## F solute at the Σ13 (510)/[001] symmetrical tilt grain boundary of bcc W, substitutional at the most compressed W site, one solute per 0.77 nm²
r2SCAN results
remark: this method missed its lab check; the solute relaxes over 1 Å off that site
E_seg relative to a substitutional site in bulk W (negative if bound): -1.60 eV